DFT results

When calcium niobium vanadium oxide (Ca2NbVO6) in P21/c is calculated with r2SCAN+U, the magnetic moment is 0.00 μB/atom.
When ruthenium molybdenum fluoride (RuMoF6) in Imma is calculated with r2SCAN+U, the formation enthalpy is -2.30 eV per atom.
We ran r2SCAN+rVV10 on indium vanadium telluride (In2V2Te5) in P-3m1 (remark: the magnetic order is undecided) and found that its maximum local magnetic moment is 2.59 Bohr magnetons, its net magnetization is 0.00 T, its magnitude of the spin polarization at the Fermi level is 9 % and its lowest energy among non-FM spin configurations, referenced to FM is -100 meV per magnetic atom.
When silver niobium sulfide (Ag2Nb2S5) in P-3m1 is calculated with r2SCAN+rVV10, the cell volume per atom is 19.0 Å³/atom.